Calculated properties

Calculations on gaseous AlCl(NMe2) (name: chloro(dimethylamido)aluminium) with binary-encounter-Bethe (BEB) theory on G0W0 levels//ωB97X-D3(BJ) (remark: not checked against measurements) yield a total electron-impact ionization cross section at 70 eV of 15.2 Å², a total electron-impact ionization cross section at 100 eV of 14.5 Å², a total electron-impact ionization cross section at 200 eV of 11.1 Å², a total electron-impact ionization cross section at 500 eV of 6.38 Å² and a total electron-impact ionization cross section at 1000 eV of 3.82 Å². Calculations on gaseous Si(CH2Ph)(OMe)3 (name: (benzyl)trimethoxysilane) with binary-encounter-Bethe (BEB) theory on G0W0 levels//ωB97X-D3(BJ) (remark: not checked against measurements) yield a total electron-impact ionization cross section at 70 eV of 34.0 Å², a total electron-impact ionization cross section at 100 eV of 33.3 Å², a total electron-impact ionization cross section at 200 eV of 26.7 Å², a total electron-impact ionization cross section at 500 eV of 15.8 Å² and a total electron-impact ionization cross section at 1000 eV of 9.60 Å². With binary-encounter-Bethe (BEB) theory on G0W0 levels//ωB97X-D3(BJ), we obtain for gaseous ZrCpMe3 (name: (cyclopentadienyl)trimethylzirconium) (remark: not checked against measurements) a total electron-impact ionization cross section at 70 eV of 27.7 Å², a total electron-impact ionization cross section at 100 eV of 26.6 Å², a total electron-impact ionization cross section at 200 eV of 20.7 Å², a total electron-impact ionization cross section at 500 eV of 11.9 Å² and a total electron-impact ionization cross section at 1000 eV of 7.20 Å². With binary-encounter-Bethe (BEB) theory on G0W0 levels//ωB97X-D3(BJ), we obtain for gaseous SiMeCl2 (name: dichloro(methyl)silicon) (remark: not checked against measurements) a total electron-impact ionization cross section at 70 eV of 13.2 Å², a total electron-impact ionization cross section at 100 eV of 12.5 Å², a total electron-impact ionization cross section at 200 eV of 9.54 Å², a total electron-impact ionization cross section at 500 eV of 5.41 Å² and a total electron-impact ionization cross section at 1000 eV of 3.23 Å².